DFT results

Calculations on W$_{3}$V$_{2}$Nb$_{2}$ (C2/m, #12) with r2SCAN meta-GGA yield an ε″ (interband, 0.5 eV) of 100, an ε″ (interband, 0.75 eV) of 62, an ε″ (interband, 1 eV) of 37, an ε″ (interband, 1.25 eV) of 29, an ε″ (interband, 1.5 eV) of 28 and an ε″ (interband, 2 eV) of 24.

With r2SCAN meta-GGA, we obtain for SnRhMg (P-62m, #189) an ε″ (interband, 3 eV) of 8.9 and an ε″ (interband, 5 eV) of 7.6.

Calculations on Al$_{3}$Zn$_{2}$Hf (Cmmm, #65) with r2SCAN meta-GGA yield an ε″ (interband, 3 eV) of 29 and an ε″ (interband, 5 eV) of 8.5.

With r2SCAN meta-GGA, we obtain for BiSc$_{6}$Sb$_{3}$As$_{2}$ (C2/m, #12) an ε″ (interband, 0.5 eV) of 7.5, an ε″ (interband, 0.75 eV) of 5.5, an ε″ (interband, 1 eV) of 13, an ε″ (interband, 1.25 eV) of 16, an ε″ (interband, 1.5 eV) of 16 and an ε″ (interband, 2 eV) of 14.